P₂Se (space group #11), -1.5% biaxial strain in the (001) plane; LDA; strain energy 4.566 meV/atom; mean in-plane stress (negative in compression) -2.392 GPa